Calculated properties

chalcopyrite CuGaTe2 (I-42d), -0.8% biaxial strain in the (001) plane; PET-OMAD-S (machine-learned potential); lowest ω_opt(Γ) (< 0 if imaginary): 50.54 cm-1
Ge6 Si5 Sn1 (Pmm2), -0.5% [100] uniaxial strain; AM05; theoretical E_gap: 0.24 eV
Al1 N2 Y1 (P-6m2); DFT (PBE); crystal density: 4.203 g/cm3; average nearest-neighbor distance: 2.170 angstrom; a: 3.759 angstrom; lattice constant c: 4.645 angstrom; average nearest-neighbor distance at the 5-coordinate Y site: 2.231 angstrom
As2 Ca1 Ga1 Li1 (P3m1), (0001) biaxial strain, ε = -2.4%; PBE+D3; volume per atom: 20.3 Å³/atom